Simulation summary

We ran PBEsol on trigonal ordered Ge₀.₅Si₀.₅C (P3m1, No. 156) (+3.6% biaxial strain in the (11-20) plane) and found that its length of lattice vector a is 3.225 Å, its unit cell dimension c is 5.365 Å, its density is 4.388 g/cm³, its mean nearest-neighbour distance is 1.946 Å, its minimum first-shell distance around Ge is 1.971 Å and its maximum distance from Ge to its first-shell neighbors is 2.063 Å.
Experiment gives unstrained MnO2 (pyrolusite (β, rutile type), P42/mnm) a = 4.39, c = 2.87 Å. Experiment gives unstrained MnO2 (pyrolusite, P42/mnm) a density of 5.03 g/cm³ (298 K). We ran PBEsol on beta-MnO₂ (P4₂/mnm, No. 136) (-1% biaxial strain in the (001) plane) and found that its length of lattice vector a is 4.332 Å, its unit cell dimension c is 2.853 Å, its density is 5.393 g/cm³, its mean nearest-neighbour distance is 1.861 Å, its minimum first-shell distance around Mn is 1.861 Å and its maximum distance from Mn to its first-shell neighbors is 1.865 Å.
In experiments on unstrained TiCoGe (Fe2P type, hexagonal, P-62m), a = 6.222, c = 3.727 Å (X-ray diffraction). We ran PBEsol on hexagonal TiCoGe (P6̄2m, No. 189) (-0.8% biaxial strain in the (0001) plane) and found that its length of lattice vector a is 6.039 Å, its unit cell dimension c is 3.751 Å, its density is 7.546 g/cm³, its mean nearest-neighbour distance is 2.429 Å, its minimum first-shell distance around Ti is 2.591 Å and its maximum distance from Ti to its first-shell neighbors is 3.095 Å.
When TaWS4 (P-6m2) (+0.5% biaxial strain in the (0001) plane) is calculated with PBE+D3(BJ), the length of lattice vector a is 3.242 Å, the unit cell dimension c is 12.02 Å, the density is 7.482 g/cm³, the mean nearest-neighbour distance is 2.439 Å, the minimum first-shell distance around S is 2.425 Å and the maximum distance from S to its first-shell neighbors is 2.453 Å.
When rhombohedral Y₄Fe₃Rh₆Si₅ (R3̄m, No. 166) is calculated with PBE, the length of lattice vector a is 5.434 Å and the unit cell dimension c is 33.47 Å.
We ran PBE+U on Ca3NiTiO6 (R-3c) and found that its length of lattice vector a is 9.340 Å and its unit cell dimension c is 10.68 Å.
When InGaZnO4 (amorphous) is measured, the density is 5.9 g/cm³ (film, X-ray reflectivity). When rhombohedral InGaZnO₄ (R3m, No. 160) (+0.8% biaxial strain in the (0001) plane) is calculated with PBE, the length of lattice vector a is 3.388 Å, the unit cell dimension c is 25.95 Å, the density is 6.063 g/cm³, the mean nearest-neighbour distance is 2.015 Å, the minimum first-shell distance around In is 2.224 Å and the maximum distance from In to its first-shell neighbors is 2.230 Å.
When tetragonal ZnSn₃O₄ (P4mm, No. 99) (at 1 GPa) is calculated with rev-vdW-DF2, the length of lattice vector a is 3.859 Å, the unit cell dimension c is 9.115 Å, the density is 5.939 g/cm³ and the mean nearest-neighbour distance is 2.153 Å.
When TaMoS4 (P-6m2) (-2% biaxial strain in the (0001) plane) is calculated with PBE+D3(BJ), the length of lattice vector a is 3.162 Å, the unit cell dimension c is 12.06 Å, the density is 6.442 g/cm³, the mean nearest-neighbour distance is 2.419 Å, the minimum first-shell distance around Ta is 2.437 Å and the maximum distance from Ta to its first-shell neighbors is 2.437 Å.
When CuPt-ordered GaP₀.₅As₀.₅ (R3m, No. 160) (+2.25% biaxial strain in the (0001) plane) is calculated with PBE, the length of lattice vector a is 4.067 Å, the unit cell dimension c is 19.32 Å, the density is 4.417 g/cm³, the mean nearest-neighbour distance is 2.431 Å, the minimum first-shell distance around P is 2.388 Å and the maximum distance from P to its first-shell neighbors is 2.460 Å.
We ran PBE on monoclinic ordered In₂S₂.₅Se₀.₅ (C2, No. 5) (at 2 GPa) and found that its length of lattice vector a is 11.56 Å, its unit-cell parameter b is 6.642 Å, its unit cell dimension c is 7.126 Å, its density is 5.093 g/cm³, its mean nearest-neighbour distance is 2.570 Å and its minimum first-shell distance around S is 2.549 Å.
We ran PBE on monoclinic Hf₂TiVN₄ (P2/m, No. 10) and found that its length of lattice vector a is 5.319 Å, its unit-cell parameter b is 3.131 Å, its unit cell dimension c is 5.418 Å, its density is 10.01 g/cm³, its mean nearest-neighbour distance is 2.183 Å and its conventional unit-cell parameter β is 109.8 °.
We ran PBE on tetragonal MnNi₄B₂Si (I4/mcm, No. 140) and found that its length of lattice vector a is 5.597 Å and its unit cell dimension c is 9.970 Å.
We ran PBEsol on Pb6S5Se (C2/m) (at 2 GPa) and found that its length of lattice vector a is 13.12 Å, its unit-cell parameter b is 5.866 Å, its unit cell dimension c is 8.302 Å, its density is 8.126 g/cm³, its mean nearest-neighbour distance is 2.912 Å and its minimum first-shell distance around Se is 2.933 Å.
When CuBiSe2 (Pmmn) is calculated with PBE+D3(BJ), the length of lattice vector a is 3.944 Å, the unit-cell parameter b is 4.145 Å, the unit cell dimension c is 11.26 Å, the density is 7.769 g/cm³, the mean nearest-neighbour distance is 2.686 Å and the minimum first-shell distance around Bi is 2.964 Å.
We ran PBE+U on GdPtIn4 (Pmma) and found that its length of lattice vector a is 8.285 Å, its unit-cell parameter b is 4.472 Å and its unit cell dimension c is 7.774 Å.